DFT results

## cubic Rb₂S
PET-OMat-S (machine-learned potential) results
mean lattice thermal conductivity at 300 K: 1.933 W/(m K)
mean lattice thermal conductivity at 300 K with a single isotope of each element: 1.941 W/(m K)

## Al₃BN₄ (space group P4̄3m, no. 215)
PBEsol results
mean lattice thermal conductivity at 300 K: 105.4 W/(m K)
mean lattice thermal conductivity at 300 K with a single isotope of each element: 106.4 W/(m K)

## GaInCu₂O₄ (space group R3̄m, no. 166)
PET-OMat-S+D3(BJ) (machine-learned potential) results
remark: doubtful
mean lattice thermal conductivity at 300 K: 10.85 W/(m K)
lattice thermal conductivity across the c axis at 300 K: 9.127 W/(m K)
lattice thermal conductivity along the c axis at 300 K: 14.29 W/(m K)
mean lattice thermal conductivity at 300 K with a single isotope of each element: 10.96 W/(m K)

## cubic SrF₂
PET-OMat-S (machine-learned potential) results
mean lattice thermal conductivity at 300 K: 6.285 W/(m K)
mean lattice thermal conductivity at 300 K with a single isotope of each element: 6.292 W/(m K)
lab value: thermal conductivity 8.07 W/(m K) (single crystal, 300 K)